{"compound": "p(2×2) buckled-dimer reconstruction of clean Si(100)", "system": "band of the N-C stretch of CH3 bonded to N (mixed with the N-C stretch of CH2 bonded to C and N; rock of CH3 bonded to N; the higher in wavenumber of 2 such; one mode per cell) at the reacting site after the step Hf(NEtMe)4 → Hf(NEtMe)3* + NEtMe*, 1.2 nm² cell", "method": "rev-vdW-DF2", "remark": "not checked against measurements; the product may have lower forms", "infrared band strength per cell for out-of-plane polarisation [km/mol]": 5.2}
{"compound": "a single Ni adatom at an A step (with a square microfacet) of Hf(0001)", "method": "RPBE", "remark": "the same calculation in r2SCAN+rVV10 missed its lab check on metal adatoms; the program warned about an electronic state; the slab's magnetism may be an artefact", "adatom binding energy at the foot of the step, relative to the free atom (negative if bound) [eV]": -5.045}
{"compound": "capacitor stack at 0 V (film: wurtzite AlN (0001), both electrodes: Ru (0001))", "system": "8 cation planes thick, hcp Ru strained to fit the film, abrupt single-domain model, with 1/3 N removed for each outermost cation at its top interface, polarized away from the top interface", "method": "TASK on r²SCAN+rVV10 geometries", "remark": "the same calculation in HSE06 missed its lab check", "φBn at the interface where P points from the electrode into the film [eV]": 3.15, "n-type SBH (polarization into the interface) [eV]": 3.99, "p-type SBH (polarization away from the interface) [eV]": 2.88, "p-type Schottky barrier with polarisation pointing towards the interface [eV]": 2.04}
{"compound": "oxidative addition of Si2H6 to Ir(hfac)(CO)2 in the gas phase, giving Ir(SiH3)2(hfac)(CO)2", "system": "hfac: hexafluoroacetylacetonate", "method": "ωB97M-V//ωB97X-D3(BJ)", "Eckart κ(T) for the highest transition state at T = 100 °C": 1, "Eckart κ(T) for the highest transition state at T = 200 °C": 1, "Eckart κ(T) for the highest transition state at T = 300 °C": 1, "Eckart κ(T) for the highest transition state at T = 400 °C": 1}
{"compound": "gas-phase protolysis Si(CH3)4 + CH3C(O)OH → Si(CH3)3(OC(CH3)(O)) + CH4", "method": "CCSD(T)//ωB97X-D3(BJ)", "remark": "the same calculation in ωB97M-V missed its lab check on activation energies", "enthalpic barrier at 298 K from infinitely separated reactants along the singlet reaction path [kJ mol⁻¹]": 172.8}
{"compound": "Ti(CH2)(CH3)* dissociating to Ti(CH3)* + CH2* on Si/Ti-terminated C54 TiSi2(131) in the a < b < c axis convention", "method": "rev-vdW-DF2", "remark": "this method missed its lab check; the saddle has no imaginary mode on a rigid slab", "Ea from the adsorbed reactant [eV]": 0.57}
{"compound": "P21/c monoclinic HfO2 in which S occupies 6.25% of the anion sites", "system": "stress-free, Hf32O60S4 cell", "method": "DFT-HSE06", "remark": "not checked against measurements", "smallest of the three pseudocubic lattice parameters [angstrom]": 5.185, "middle pseudocubic lattice parameter [angstrom]": 5.233, "longest edge of the pseudocubic cell [angstrom]": 5.270}
{"compound": "bare GaAs(110) surface", "system": "Si atom (in Cl5Si2; bonded to 3 Cl and Si) of reacted Si2Cl6 (split into Cl5Si2 (on As) and Cl (on Ga)), coverage 0.74 per nm²", "method": "PBEsol ΔSCF on r²SCAN+rVV10 geometries", "remark": "its lab check passed, but had no case like this; other products may be lower", "Si 2p3/2 BE (vs. E_vac of the adsorbate-free surface, one-point calibration to experiment) [eV]": 107.67}